First-principles data

RPBE gives the (100) facet of Ba-Mg compound Ba₆Mg₂₃ (space group Fm-3m, no. 225) (remark: on the Ba4Mg3 side of (100), next to Ba and Mg) a barrier to splitting adsorbed N2 in RPBE of 1.49 eV, a barrier to splitting gaseous N2 in RPBE of 0.37 eV, an energy of N2's fragments side by side in RPBE of -1.51 eV and a transition-state energy for splitting N2 in RPBE of 0.372 eV.

RPBE predicts that the (001) facet of strontium nickel silicide (SrNi₂Si) (space group Pmmn, no. 59) (remark: on (001), next to Ni, Si and Sr) has a barrier to splitting adsorbed N2 in RPBE of 2.50 eV, a barrier to splitting gaseous N2 in RPBE of 2.18 eV, an energy of N2's fragments side by side in RPBE of 0.84 eV and a transition-state energy for splitting N2 in RPBE of 2.182 eV.

RPBE gives the (111) facet of Tb-Ag-Ga compound Tb₄AgGa₁₂ (space group Im-3m, no. 229) (remark: on the Tb4Ga9 side of (111), next to Ga and Tb) a barrier to splitting adsorbed N2 in RPBE of 1.45 eV, a barrier to splitting gaseous N2 in RPBE of 1.24 eV, an energy of N2's fragments side by side in RPBE of -0.59 eV and a transition-state energy for splitting N2 in RPBE of 1.179 eV.

RPBE predicts that the (130) facet of zirconium indium nitride (Zr₃InN) (space group Cmcm, no. 63) (remark: on (130), next to In and Zr) has a barrier to splitting adsorbed N2 in RPBE of 1.02 eV and a transition-state energy for splitting N2 in RPBE of -0.476 eV.

RPBE gives the (02-21) facet of Zr-Ni-Al compound Zr₂NiAl₃ (space group R-3m, no. 166) (remark: on (02−21), next to Al and Zr) a barrier to splitting adsorbed N2 in RPBE of 0.79 eV and an energy of N2's fragments side by side in RPBE of -1.73 eV.

RPBE gives the (0001) facet of Co-Al compound Co₃Al₄ (space group R-3m, no. 166) (remark: on (0001), next to Al and Co) a barrier to splitting adsorbed N2 in RPBE of 1.59 eV, a barrier to splitting gaseous N2 in RPBE of 1.21 eV, an energy of N2's fragments side by side in RPBE of 0.42 eV and a transition-state energy for splitting N2 in RPBE of 1.208 eV.

RPBE gives the (210) facet of Tm-Pt-Ga compound TmPtGa (space group Pnma, no. 62) (remark: on (210), next to Ga and Tm) a barrier to splitting adsorbed N2 in RPBE of 2.26 eV, a barrier to splitting gaseous N2 in RPBE of 2.05 eV and a transition-state energy for splitting N2 in RPBE of 2.053 eV.

RPBE gives the (011) surface of Sc2Zn3Si (space group Pmc21) (remark: on the first side of (011), next to Sc and Zn) a barrier to splitting adsorbed N2 in RPBE of 0.90 eV, a barrier to splitting gaseous N2 in RPBE of 0.51 eV and a transition-state energy for splitting N2 in RPBE of 0.45 eV.

RPBE gives the (103) surface of ScCu2Si2 (space group I4/mmm) (remark: on (103), next to Sc and Si) a barrier to splitting adsorbed N2 in RPBE of 1.61 eV, a barrier to splitting gaseous N2 in RPBE of 1.47 eV and a transition-state energy for splitting N2 in RPBE of 1.472 eV.

RPBE gives the (101) surface of Pr3CuSi2 (space group Pnma) (remark: on (101), next to Pr) a barrier to splitting adsorbed N2 in RPBE of 1.08 eV and a transition-state energy for splitting N2 in RPBE of -0.472 eV.

RPBE gives the (130) facet of hafnium iron nitride (Hf₃FeN) (space group Cmcm, no. 63) (remark: on (130), next to Fe and Hf) a barrier to splitting adsorbed N2 in RPBE of 0.76 eV.

RPBE predicts that the (20-1) facet of Ca-Rh-Ga compound Ca₃RhGa₃ (space group C2/m, no. 12) (remark: on (20−1), next to Ca and Ga) has a barrier to splitting adsorbed N2 in RPBE of 1.61 eV, a barrier to splitting gaseous N2 in RPBE of 1.47 eV, an energy of N2's fragments side by side in RPBE of -0.54 eV and a transition-state energy for splitting N2 in RPBE of 1.468 eV.

RPBE gives a (100)-oriented antiperovskite Co₃InN surface (remark: on the CoIn side of (100), next to Co and In) a barrier to splitting adsorbed N2 in RPBE of 3.46 eV, a barrier to splitting gaseous N2 in RPBE of 3.07 eV, an energy of N2's fragments side by side in RPBE of 3.01 eV and a transition-state energy for splitting N2 in RPBE of 3.068 eV.